[r2SCAN+rVV10] a vacancy of O in free-standing monolayer BiOCl (remark: not checked against measurements): ΔHf(q = 0) vs O2 gas = 4.26 eV
[ωB97M-V//ωB97X-D3(BJ)] gas-phase ion-pair formation e⁻ + dmbd → CH3C(CH2)C(CH2)2⁺ + H⁻ + e⁻, parent molecule: 2,3-dimethyl-1,3-butadiene (remark: not checked against measurements): thermochemical threshold at 0 K = 10.79 eV
[r2SCAN with HSE06 band edges] diamond-cubic Ge (Fd-3m), substitutional magnesium impurity (remark: an unsure finite-size correction; spin-orbit coupling matters here, and is left out; a charge may not be stable; this method missed its lab check): trap level Et − Ev (2−/−) = 0.31 eV, trap depth Ec − Et (2−/−) = 0.45 eV; vs experiment: Ge (Fd-3m): defect level above the valence band 35.85 meV (for Mg, neutral double acceptor, optical absorption and/or photoconductivity)
[DFT (PBEsol)] Fe segregant at the Σ3 (111)[1-10] STGB in bcc Mo, 1 solute atom per 0.69 nm² (remark: the same calculation in r2SCAN missed its lab check): ΔE_seg for the most stable segregation site, bulk Mo substitutional reference (negative = attractive) = -1.22 eV
[r2SCAN-D4//ωB97X-D3(BJ)] electron-induced loss of a singly charged hydrogen cation from gas-phase VH4 leaving neutral VH3 and 2 free electrons (remark: not checked against measurements): thermochemical threshold at 0 K = 15.40 eV
[ωB97M-V//r2SCAN+rVV10] H-covered Ge(001)-2×1, reaction SiCl2(g) + H* → SiHCl2* (insertion in a surface bond) at a surface Sn atom next to Ge, 2.56 nm² cell (remark: not checked against measurements): E_ads of the unreacted molecule (negative = bound) = -0.63 eV, energy change on going from the separated reactants to the product = -2.00 eV
[r2SCAN on r2SCAN+rVV10 geometries] a free-standing (001) film of 6 cation layers cut from polar orthorhombic (Pca21) Hf0.5Zr0.5O2, polar axis c, Hf and Zr in alternate planes, 1×2 cell, with 3 × (OH⁻ added on the positive face and H⁺ added on the negative face) per 53 Å² cell (remark: not checked against measurements; includes the effect of the field from its faces' net charge; rough, as the bare film leaves this phase): H2O uptake energy of the bare film, normalised to the number of charge pairs placed on its faces (negative if favourable) = -1.730 eV
[HSE06 hybrid DFT] an O vacancy in a stack of amorphous Al2O3 between Mo(110) electrodes, 3.3 Å from the electrode's outer plane at interface 2, in the amorphous Al2O3, at a site bonded to 3 Al, 8.9×10¹³ per cm² (remark: one site in one model; includes a wider rearrangement of the stack; not checked against measurements): ΔEf at the gate-electrode Fermi level, O2 molecules as reference = 5.47 eV, O scavenging energy, site to electrode interstitial (negative if favorable) = 5.07 eV, O transfer energy from this site to the nearer interface (negative = favourable) = 1.75 eV
[r2SCAN-D4//PBE0-D3(BJ)] gas-phase reaction AlCl2(OMe) → AlCl(OMe) + Cl (remark: not checked against measurements): BDE at 298 K = 480.4 kJ mol⁻¹
[PBE0-D3(BJ)//ωB97X-D3(BJ)] gaseous RuI2(CO), name: carbonyldiiodoruthenium (remark: not checked against measurements; probably a little low, as the bonds to iodine come out too short): vertical electron affinity = 3.02 eV, first VDE of the corresponding monoanion = 3.20 eV
[r2SCAN+rVV10] α-cristobalite SiO2(101) with 4.9 single silanols per nm², etch step (*O)2SnF2 + HCl(g) → (*O)SnClF2 + *OH (HCl breaking the Sn-O back bond; once the site has reacted with 1 HF; Sn in place of the reacting Si atom; the site also has a dative bond to *OH), 1.63 nm² cell: calculated Eg of the thin slab before reaction, surface states included = 4.84 eV
[PBEsol on r2SCAN geometries] single interstitial Al atom in a-La2Si2O7, +1 charge state, Fermi level at the middle of the gap, averaged over supercells using the most stable site in each (remark: not checked against measurements; a learned potential made the glass): solution energy with respect to elemental bulk Al = -0.67 eV, solution energy referenced to the isolated Al atom = -4.47 eV